{"formula": "(010) Y₂RhSi₂ surface", "sg": "#12", "case": "slab thickness = 4.2 Å", "xc": "DFT (PBEsol)", "computed band gap [eV]": 0.00}
{"formula": "Pd₂TeSe₆", "sg": "#162", "case": "Pd-site Ni, on 1 of 6 sublattice sites", "xc": "TM", "density of states within about 0.4 eV of the Fermi level [states/eV per atom]": 0.495}
{"formula": "Sc2MoO6", "sg": "P42/mnm", "xc": "DFT (PBEsol)", "formation energy [eV/atom]": -2.89}
{"formula": "Ca₆Zn₅Sn", "sg": "#71", "case": "neutral Ca-site vacancy (next to 6 Ca, 2 Sn and 6 Zn), 24 atoms/cell", "xc": "HSE06 hybrid DFT", "density of states within about 0.4 eV of the Fermi level [states/eV per atom]": 0.460}
{"formula": "aluminum niobate", "sg": "#15", "case": "neutral Nb-on-Al antisite defect, 24 atoms/cell", "xc": "r2SCAN meta-GGA", "mean outward shift of the defect site's first shell of neighbours [Å]": 0.097, "largest shift of a host atom [Å]": 0.199}
{"formula": "LaAuSb", "sg": "P63/mmc", "case": "Bi substituting for Sb, 1 in 12", "xc": "vdW-DF2", "remark": "doubtful: it includes the strain energy of another functional's geometry", "substitution energy [eV]": 0.35}
{"formula": "K2NiF6", "sg": "Fm-3m", "case": "(110) surface, 8.6 Å film", "xc": "HSE06 hybrid DFT", "surface energy [J/m2]": 0.19}
{"formula": "WRh2", "sg": "Pnma", "xc": "r2SCAN meta-GGA", "volume [Å³/atom]": 14.3}
{"formula": "YGa₃Al₂", "sg": "#164", "xc": "HSE06 hybrid DFT", "density of states within about 0.4 eV of the Fermi level [states/eV per atom]": 0.197}
{"formula": "Ta₆Mo", "sg": "#139", "xc": "SevenNet-l3i5 (machine-learned potential)", "formation energy [eV/atom]": -0.04}
{"formula": "MoPt₇", "sg": "#139", "case": "neutral Mo-site vacancy, platinum-rich, 40 atoms/cell", "xc": "r2SCAN meta-GGA", "formation energy [eV]": -0.30}
{"formula": "(001) AgCu surface", "sg": "#129", "case": "slab thickness = 14.0 Å", "xc": "r2SCAN+D3(BJ)", "work function [eV]": 4.25}